DFT results

We ran PBEsol on HSE06 geometries on Sn on Zn's site in wurtzite ZnO (P63mc) (charge +1, spin 1/2, about C3v symmetry, nucleus: Zn with 4 O at 1.95 to 2.04 Å, 3.31 Å from the atom with the most spin, mean of 3 alike) (remark: probably depends on the cell's size) and found that its zinc-67 nuclear quadrupole coupling constant (NQCC) is 14.8 MHz and its ∫(ρ↑ − ρ↓) dV over the atom's Voronoi cell is 0.008 electrons.